DFT results

| compound | space group | system | method | remark | ¹¹⁵In isotropic hyperfine constant [MHz] | anisotropic ¹¹⁵In hyperfine interaction constant b (A∥ = a + 2b) [MHz] |
|---|---|---|---|---|---|---|
| cubic In2O3 | - | chromium dopant on an indium site, charge +1, spin 1, on the In site with 6 O at a mean 2.19 Å, about C2 symmetry, nucleus: In with 6 O at 2.12 to 2.32 Å, 3.82 Å from the atom with the most spin, mean of 2 alike | PBEsol on HSE06 geometries | the isotropic part lacks core polarization | 16.2 | 0.76 |
| monoclinic GaInO4Zn | P2/m, #10 | nitrogen dopant on an oxygen site, Ga and Zn ordered in rows, charge +1, spin 1, on the O site with 2 Ga and 2 Zn at a mean 1.99 Å, about Cs symmetry, nucleus: In with 6 O at 2.15 to 2.25 Å, 3.12 Å from the atom with the most spin | PBEsol on HSE06 geometries | this charge is never the stable one; the isotropic part lacks core polarization | -23.5 | -0.05 |